Simulation summary

- C$_{2}$GaGeMo$_{4}$ (P$\bar{6}$m2), Sb$_{Ge}$, 1 of 4 replaced: hybrid DFT (HSE06) substitution energy 0.89 eV
- BaGaSb$_{3}$Sn (P2$_{1}$/m), (010) surface, slab thickness = 6.7 Å: DFT (PBEsol) surface energy 0.42 J/m²
- clinopyroxene GeMnO$_{3}$, Ga$_{Ge}$, 1 of 8 replaced: optB88-vdW (remark: not the ground state) net spin moment of the cell 39 μB, largest spin moment on one atom 4.530 μB
- Nb3Mo13 (Amm2), Re substituting for Mo (site 6 of 7), 1 in 26: optB86b-vdW density of states within about 0.4 eV of the Fermi level 0.582 states/eV per atom